Fe (Im-3m), in shear on (123) along [11-1], other stresses relaxed by PBEsol (remark: functionals differ widely for this metal) -> true stress in shear at 1.4% strain 1.28 GPa, true stress in shear at 3.5% strain 3.24 GPa, true stress in shear at 7% strain 6.36 GPa, true stress in shear at 10.5% strain 9.03 GPa, true stress in shear at 14% strain 10.5 GPa, true stress in shear at 17.5% strain 11.5 GPa
cubic ZrN (Fm$\bar{3}$m), (110)[1$\bar{1}$0] shear at a constant hydrostatic pressure of 8 GPa, other stress components relaxed, stress and strain relative to the hydrostatic state by r²SCAN -> true stress in shear at 1.4% strain 3.38 GPa, true stress in shear at 3.5% strain 8.47 GPa, true stress in shear at 7% strain 16.8 GPa, true stress in shear at 10.5% strain 23.9 GPa
Mo3Al (Pm-3n), Cr3Si-type structure, in shear on (001) along [010], other stresses relaxed by RPBE -> true stress in shear at 21% strain 18.0 GPa, true stress in shear at 24.5% strain 19.7 GPa, true stress in shear at 28% strain 20.9 GPa, true stress in shear at 31.5% strain 21.4 GPa, true stress in shear at 35% strain 21.3 GPa, true stress in shear at 38.5% strain 20.6 GPa
InP (F-43m), ordered alloy with Sn on 1 of 8 In sites, neutral In7SnP8 cell of symmetry F-43m, in shear on (111) along [11-2], other stresses relaxed by PBEsol -> true stress in shear at 42% strain 2.61 GPa
cubic LiF (Fm$\bar{3}$m), under (001)[110] shear, all other stress components relaxed by r²SCAN -> true stress in shear at 21% strain 10.5 GPa, true stress in shear at 23.3% strain 10.6 GPa, true stress in shear at 24.5% strain 10.6 GPa, true stress in shear at 26.2% strain 10.4 GPa, true stress in shear at 28% strain 10.0 GPa
orthorhombic PtSi (Pnma), structure type MnP, b < a < c, shear plane (010), shear direction [100], all other σ$_{ij}$ = 0 by r²SCAN (remark: in r2SCAN the structure is unstable, or nearly so, even before it's strained) -> true stress in shear at 21% strain 5.69 GPa, true stress in shear at 24.5% strain 6.18 GPa, true stress in shear at 28% strain 6.61 GPa, true stress in shear at 29.8% strain 6.64 GPa
tetragonal Al$_3$Ru$_2$ (I4/mmm), Os$_2$Al$_3$-type, (110)[1$\bar{1}$0] shear, other stress components relaxed by RPBE -> true stress in shear at 17.5% strain 13.2 GPa, true stress in shear at 18.4% strain 13.0 GPa, true stress in shear at 19.2% strain 12.6 GPa, true stress in shear at 21% strain 11.7 GPa
cubic Ni (Fm$\bar{3}$m), under (001)[110] shear, all other stress components relaxed by RPBE (remark: past the first instability in PBEsol) -> true stress in shear at 17.5% strain 14.8 GPa, true stress in shear at 21% strain 15.6 GPa, true stress in shear at 22.9% strain 15.7 GPa, true stress in shear at 24.5% strain 15.6 GPa, true stress in shear at 26.2% strain 15.3 GPa, true stress in shear at 28% strain 14.9 GPa
CoAl (Pm-3m), under a constant hydrostatic pressure of 8 GPa, in shear on (110) along [001], other stresses relaxed, stress and strain counted from the hydrostatic state by RPBE -> true stress in shear at 1.4% strain 2.16 GPa, true stress in shear at 3.5% strain 5.36 GPa, true stress in shear at 7% strain 10.3 GPa, true stress in shear at 10.5% strain 14.7 GPa, true stress in shear at 14% strain 18.3 GPa, true stress in shear at 17.5% strain 20.9 GPa